Simulation summary

zinc-blende SiC, iron-on-silicon substitution (FeSi), 3C polytype, charge 0, spin 2, about C3v symmetry, nucleus: Si with 4 C at 1.88 to 1.90 Å, 3.09 Å from the atom with the most spin, mean of 3 alike / r2SCAN on HSE06 geometries (remark: may be spin-contaminated; the isotropic part lacks core polarization) / isotropic ²⁹Si hyperfine coupling a: -8.78 MHz / axial ²⁹Si hyperfine coupling b (A∥ = a + 2b): -0.76 MHz
diamond cubic Si, iron–gold complex (Fe$_{i}$–Au$_{Si}$), charge 0, spin 3/2, about Cs symmetry, nucleus: Si with 4 Si at 2.34 to 2.40 Å and 1 Fe at 2.61 Å, 2.61 Å from the atom with the most spin / HSE06 (remark: the isotropic part lacks core polarization) / isotropic ²⁹Si hyperfine coupling a: -7.38 MHz / axial ²⁹Si hyperfine coupling b (A∥ = a + 2b): 0.58 MHz
α-quartz SiO2 in P3221, S on O's site next to a vacancy of Si, charge +1, spin 1/2, about C1 symmetry, nucleus: Si with 4 O at 1.59 to 1.66 Å, 2.91 Å from the atom with the most spin / r2SCAN on HSE06 geometries (remark: this charge is never the stable one; the isotropic part lacks core polarization) / isotropic ²⁹Si hyperfine coupling a: -8.34 MHz / axial ²⁹Si hyperfine coupling b (A∥ = a + 2b): -0.89 MHz
ZrSiO$_{4}$ in I4$_{1}$/amd, hydrogen–fluorine complex (H$_{i}$–F$_{O}$), charge -1, spin 1/2, about C1 symmetry, nucleus: Si with 1 H at 1.46 Å, 3 O at 1.65 to 1.68 Å and 1 F at 1.96 Å, 3.63 Å from the atom with the most spin / DD-PBE0 on HSE06 geometries (remark: the isotropic part lacks core polarization) / isotropic ²⁹Si hyperfine coupling a: -61.9 MHz / axial ²⁹Si hyperfine coupling b (A∥ = a + 2b): -1.86 MHz